At the DD-PBE0 on HSE06 geometries level, Al on Hf's site in HfO2 [Pca21] (charge 0, spin 1/2, about C1 symmetry, nucleus: O with 1 Al at 1.98 Å and 2 Hf at 2.04 to 2.15 Å, 2.45 Å from the atom with the most spin) (remark: a lower, rearranged state exists; the electron may be partly the host's own) shows an isotropic ¹⁷O hyperfine coupling a of -19.2 MHz, an axial ¹⁷O hyperfine coupling b (A∥ = a + 2b) of -19.4 MHz, a quadrupole coupling eQVzz/h of ¹⁷O of -1.47 MHz and a net spin on the atom (in its Voronoi cell) of 0.114 electrons.
At the r2SCAN level, N on O's site in amorphous In-Ga-Zn oxide (In:Ga:Zn = 1:1:2) (at an O site originally bonded to Ga at 1.79 Å, Ga at 1.85 Å, Zn at 1.94 Å) (remark: a learned potential made the glass; not checked against measurements, and a related check on crystals missed; a single hole may be bound too weakly; one site in one model) shows a transition level below conduction band (+1/0) of 0.57 eV, a transition level below conduction band (0/-1) of 0.78 eV, a transition level above valence band (+1/0) of 0.78 eV and a transition level above valence band (0/-1) of 0.57 eV.
According to HISS, the point defect Al_{Si} in hafnium silicate [I41/amd, no. 141] (total magnetic moment 1 μB for q = 0 and 0 μB for q = -1) (remark: the same atoms are lower as another defect; this method missed its lab check) has a transition level above valence band (0/-1) of 1.26 eV and a transition level below conduction band (0/-1) of 6.95 eV.
At the PBEsol level, anatase TiO2 with 2 La for Ti and 2 Cl for O in 8 formula units (lowest arrangement found, stress-free, space group P-1) (remark: not checked against measurements; the anatase cell is probably only metastable; the anatase cell is partly reconstructed) shows a lowest zone-center optical phonon (24-atom cell, no LO-TO splitting) of 55 cm-1 and a highest zone-center optical phonon (24-atom cell, no LO-TO splitting) of 808 cm-1.
According to r2SCAN, an O atom (bonded to 1 In, 1 Ga and 1 Zn; 2.52 Å from the defect) at an O vacancy (charge 0; the missing O was bonded to 2 In, 1 Ga and 1 Zn; nearest metals In at 1.7 Å, Zn at 1.9 Å, In at 2.5 Å, Ga at 2.6 Å and Zn at 3.5 Å) in amorphous In-Ga-Zn oxide (In:Ga:Zn = 4:2:3) (remark: such values missed their lab check; a learned potential made the glass; it may ionize in a larger cell) has a quadrupole coupling C_Q of ¹⁷O of 3.64 MHz and a field-gradient asymmetry η of 0.31.
At the PBE0-D3(BJ)//ωB97X-D3(BJ) level, the gas-phase dissociation MnH(CO) → MnH + CO (remark: not checked against measurements; a ground state's spin is unsure) shows a bond dissociation energy at 0 K of 0.87 eV.
At the PBEsol level, polar orthorhombic ZrO2 with both Si substitution (6.25% of cation sites) and uncompensated O-site vacancies (1.56% of O sites) (relaxed lattice parameters and positions (zero stress), one Zr30Si2O63 SQS, no configurational averaging) (remark: not checked against measurements) shows a calculated band gap (counting any defect levels) of 1.0 eV.
At the HISS level, the point defect v_{O} in cubic yttrium oxide [Ia-3, no. 206] (total magnetic moment 0 μB for q = +2 and 1 μB for q = +1) (remark: the host also self-traps holes; such barriers missed their lab check, and real ones can be far lower) shows a classical capture barrier from the configuration-coordinate curves (hole capture at charge +1) of 1.69 eV and a Marcus capture barrier (hole capture at charge +1) of 1.42 eV.
According to PBEsol, the band of the antisymmetric N-H stretch of weakly hydrogen-bonded NH2 bonded to Al (3 modes per cell) at the reacting site before the step N-H* + Hf(NEtMe)4 → N-Hf(NEtMe)3* + HNEtMe on AlN(10-10), with one NH2 on each top Al and one H on each top N (0.9 nm² cell) (remark: not checked against measurements; rough, from few k-points) has an infrared intensity (per cell, summed over both in-plane directions) of 72 km/mol.
According to transition-state theory on r²SCAN+rVV10, the reaction AcOH → C2H3O2* + H* (by C-H scission; AcOH = acetic acid) on clean (0001) facet of Ru (supercell area 1.01 nm², p_gas = 10 Pa) (remark: this method missed its lab check on sticking probabilities; assumes that the H is carried off) has a log10 of the net rate per site in s⁻¹, ignoring competing reactions (150 °C) of 4.5, a log10 of the net rate per site in s⁻¹, ignoring competing reactions (250 °C) of 4.5, a log10 of the net rate per site in s⁻¹, ignoring competing reactions (350 °C) of 4.4 and a log10 of the net rate per site in s⁻¹, ignoring competing reactions (450 °C) of 4.2.
At the r2SCAN level, As on Si's site next to B on Si's site in α-quartz SiO2 [P3221] (charge 0, C1 symmetry, local vibrational mode: the 3rd highest of 3, in a phonon gap) (remark: the structure may be metastable in r2SCAN) shows an angle of the motion from the c axis (for the defect's B) of 67 degrees.
According to r²SCAN+rVV10//rev-vdW-DF2, the step Mo(OH)Cl4* + H* → MoCl4* + H2O* on Mo3Si(110) with Si termination (remark: this method puts whole depositions too far uphill) has a reaction energy (each species adsorbed separately) of 0.36 eV.
According to a collision-limit estimate on r²SCAN-D4//PBE0-D3(BJ) with Lindemann falloff, the gas-phase reaction Ru(CH2CHCH2)2(cod) → Ru(CH2CHCH2)(cod) + CH2CHCH2 (cod: 1,5-cyclooctadiene) (remark: not checked against measurements) has a log10 of an upper bound on the rate constant in s⁻¹ (300 °C, in 100 Pa of N2) of 1.6.
According to ωB97M-V/C-PCM//B3LYP-D4, the aqueous cleavage of the Ge-Si bond of Ge(SiH3)F2-SiH3 (a cluster model of SiGe) by OH⁻ (3 further explicit waters, etchant at 1 mol/L, associative path) (remark: this method missed its lab check) has a Gibbs energy of the reactant complex relative to the separated reactants (25 °C) of 12.6 kJ/mol, a Gibbs energy of the intermediate relative to the separated reactants (adduct, 25 °C) of -46.1 kJ/mol, a Gibbs energy of the second transition state relative to the separated reactants (Ge-Si breaks and H transfer, 25 °C) of 71.8 kJ/mol and a Gibbs energy of the product complex relative to the separated reactants (25 °C) of -84.2 kJ/mol.
According to PBE0-D3(BJ)//ωB97X-D3(BJ), the H⁻ + SnH2(CF3)⁺ ion-pair channel of gas-phase SnH3(CF3) under electron impact (remark: not checked against measurements) has a thermochemical threshold energy at 0 K of 10.51 eV.
According to RPBE on r²SCAN geometries, La on Al's site in Al3Sc [Pm-3m] (remark: not checked against measurements) has a solution energy (against bulk La and bulk Al) of 2.73 eV.
According to r²SCAN+rVV10, the reaction Si-O + H2O → Si-OH + H-O of one molecule with one Si-O bond in borophosphosilicate glass (Si28B6P4O75, B:P:Si = 3:2:14) (at one 1.65 Å bond selected for low product energy, attacked Si coordinated by 4 O, leaving O by 1 P and 1 Si, Si–O–P angle 137°) (remark: this method missed its lab check on reaction energies; the glass is a bond-switching model) has a reaction energy (from the free gas and the empty glass, negative if favourable) of -0.70 eV.
At the B2GP-PLYP-D3(BJ)//ωB97X-D3(BJ) level, the gas-phase dissociative electron attachment e⁻ + SiH3Me → SiH3⁻ + CH3 (remark: not checked against measurements) shows a thermochemical threshold energy at 0 K of 2.43 eV.
At the r2SCAN level, an atom of manganese in place of titanium at the coherent boundary between the (001) face of C54 TiSi2 and the O-terminated (0001) face of α-quartz SiO2 (most stable site, one solute atom per 0.59 nm², matched at 1:1 surface cells, rotated by 0.1°, SiO2 strained by -2.9% and -3.4%, with a the shortest axis and c the longest) (remark: an idealized interface, with no sites tried inside the SiO2) shows a shortest Mn-Si distance from the solute of 2.33 Å, a shortest Mn-O distance from the solute of 2.69 Å, a shortest Mn-Ti distance from the solute of 2.97 Å, a Bader charge of the Mn solute of 0.30 e, a Hirshfeld magnetic moment of the Mn solute of 2.35 μB and a Voronoi volume of the Mn solute of 13.3 Å³.
At the PBEsol ΔSCF on r²SCAN+rVV10 geometries level, a surface Ru atom (bonded to 6 Al and 4 Ru, and to N of the adsorbate; 0.2 Å above the adsorbate-free surface's top heavy atom) beside intact adsorbed SiMe3(NMe2) on clean RuAl(110) slab (θ = 1.00 nm⁻²) (remark: its lab check passed, but had no case like this; its calibration, in a metal, may not carry over) shows a core-level Ru 3d5/2 binding energy (from the Fermi level, calibrated to one measured line) of 278.84 eV.
According to HSE06, the point defect La_{Ta} in tantalum(V) nitride [Cmcm, no. 63] (occupying 8f with 6 N neighbours at an average 2.09 Å) has a highest stable charge of 4 e and a lowest stable charge of -2 e.
According to HSE06, an interfacial Ge dangling bond (Si₂Ge back-bonds) at SiO2 on unstrained Si0.5Ge0.5(001) (in the Si0.5Ge0.5, 0.9 Å away from interface 1) (remark: one site in one model; shallow levels aren't counted) has a stable charge with the Fermi level at the VBM of Si0.5Ge0.5 of 0.00 e and a stable charge with the Fermi level at the CBM of Si0.5Ge0.5 of -1 e.
According to r²SCAN+rVV10, yttrium substituted on the hafnium site at the 180° domain wall on (100) in ferroelectric Pca2_1 HfO2 (tetragonal order retained and polar layers in registry across the DW, defect charge -1, site (0.5, 0, 0.5) of the nonpolar reference cell, 1 defect/51 Å² of DW) (remark: not checked against measurements; uncorrected for its images' field, which can attract the wall) has a size of its energy difference between the two domains of 0.000 eV.
According to a mean-field microkinetic model on rev-vdW-DF2 (worse than guessing on published processes), the CpIr(CO)2–purge–SiH3N(CH3)2–purge sequence for thermal ALD of IrSi on the Si-terminated IrSi(011) substrate (lattice constants b < a < c) (doses: 10 Pa for 2 s then 100 Pa for 10 s, with 5 s purges) (remark: this model missed its lab check; growth from the precursor alone may be false; the precursor already loosens a ligand as it lands; the model has no sink for the precursor's carbon, so any that stays limits growth; self-limited growth, off the film's composition) has a net Ir growth per cycle (400 °C) of 12 atoms/nm² and a net Si growth per cycle (400 °C) of 20 atoms/nm².
According to PBEsol on HSE06 geometries, the point defect Ni_{Si} in 4H-silicon carbide [P63mc, no. 186] (4H polytype, charge 0, spin 1, on the hexagonal site of Si, about Cs symmetry, nucleus: Ni with 4 C at 1.95 to 1.97 Å, part of the defect and with the most spin) (remark: transition-metal guests' couplings missed their lab check; much of the isotropic part may be the PAW potential's error; the orbital term is left out, and may be large) has an isotropic ⁶¹Ni hyperfine coupling a of 19.7 MHz.
At the LAK on r²SCAN geometries level, a Ga atom (bonded to 5 O; to 4 O without the defect; 3.88 Å from the defect) at an O vacancy (charge +2; the missing O was bonded to 3 In and 1 Ga; nearest metals Ga at 1.9 Å, In at 2.3 Å, In at 2.5 Å, In at 2.5 Å and In at 3.4 Å) in amorphous indium gallium oxide with an atomic In:Ga ratio of 3:1 (remark: such values missed their lab check; a learned potential made the glass; includes a lasting rearrangement of the glass) shows a quadrupole coupling C_Q of ⁷¹Ga of -25.6 MHz.
At the CCSD(T)//ωB97X-D3(BJ) level, gas-phase ligand exchange between WOCl4 and SiH2Cl2 to form WH(O)Cl3 and SiHCl3 (remark: not checked against measurements; its basis overbinds saddles with such heavy atoms, so the barrier is probably too low) shows an activation enthalpy at 298 K (from separated reactants, singlet path) of 72.8 kJ/mol.
According to r2SCAN, a Zn atom (bonded to 4 O; 3.39 Å from the defect) at an O vacancy (charge +2; the missing O was bonded to 1 In, 1 Ga and 1 Zn; nearest metals Zn at 2.0 Å, In at 2.3 Å, Ga at 2.5 Å, Zn at 3.1 Å and In at 3.3 Å) in amorphous InGaZnO4 (cooled at 270 K/ps) (remark: not checked against measurements; a learned potential made the glass; without the cell's charged background, about 0.2 eV higher per unit of positive charge; with the core hole its sign may differ) has an initial-state Zn 1s binding-energy shift (relative to its element's mean in the defect-free film) of 0.19 eV and an initial-state Zn 1s binding-energy shift (relative to the same atom without the defect) of 0.06 eV.
At the transition-state theory on ωB97M-V//PBE0-D3(BJ) level, the gas-phase reaction Sn(NEtMe)4 + H2S → Sn(NEtMe)3(SH) + HNEtMe (remark: not checked against measurements; the reactants first form a complex; the barrier from the reactants' complex may be much higher) shows a log10 of the rate per molecule in s⁻¹ under 100 Pa of the co-reactant (200 °C) of 1.8, a log10 of the rate per molecule in s⁻¹ under 100 Pa of the co-reactant (300 °C) of 1.8 and a log10 of the rate per molecule in s⁻¹ under 100 Pa of the co-reactant (400 °C) of 1.8.
At the r2SCAN level, the intrinsic Frank partial in boron phosphide [F-43m, no. 216] (b = 1/3⟨111⟩, line direction ⟨110⟩, stacking fault on (111), lowest-energy core structure found, dislocation dipole array with core separation 13 Å) (remark: the same calculation in HSE06 missed its lab check) shows a highest filled level above the bulk valence band (over both cores, with a bulk gap of 1.42 eV) of 0.30 eV and a lowest empty level above the bulk valence band (over both cores, with a bulk gap of 1.42 eV) of 0.93 eV.
According to r2SCAN, sp²-bonded amorphous BN with a single Al interstitial (+1 charge state, average over supercells) (remark: the glass is a bond-switching model) has a Bader charge of Al (at the transition state of migration) of 2.02 e, a net spin moment (at the transition state of migration) of 0 μB, a distance from Al to its nearest atom (at the transition state of migration) of 1.98 Å and a strain energy of the glass (at the transition state of migration) of 1.68 eV.
According to r2SCAN, a free-standing 1.13 nm thick (110) film of Al [Fm-3m] (8 atomic layers) has a density of states at the Fermi level of 0.415 states/(eV atom).